formula & case & method & remark & result \\
\hline
amorphous phase of In-Ga-Zn-O with 1:1:2 cation stoichiometry & In atom (neighbours O at 2.12, 2.13, 2.15 and 2.28 Å; nearest metal Zn at 3.02 Å; 3.48 Å from the defect) with the most spin in its sphere at an O vacancy holding one H (charge 0; as H on metal; the missing O was bonded to 1 In, 1 Ga and 2 Zn; nearest metals Zn at 1.9 Å, Ga at 2.0 Å, In at 2.1 Å, Zn at 2.3 Å and Zn at 3.4 Å) & DFT-r2SCAN & a learned potential made the glass; it may ionize in a larger cell; this form is never the stable one in HSE06 & net s spin on the atom (in its PAW sphere) 0.076 electrons; net p spin on the atom (in its PAW sphere) 0.046 electrons; net d spin on the atom (in its PAW sphere) 0.010 electrons \\
Ru(0001) (clean surface) & C atom (in CH3; bonded to 3 H, and to 3 Ru of the surface) of the adsorbed product of the step GaMe3 → GaMe2* + Me*, adsorbed at a surface density of 0.99 × 10¹⁴ per cm² & PBEsol ΔSCF on r²SCAN+rVV10 geometries & not checked against measurements; the product may have lower forms & core-level C 1s binding-energy shift (relative to C bonded to 3 H and Ga in gaseous GaMe3, after adding the adsorbate-free surface's work function) -0.26 eV \\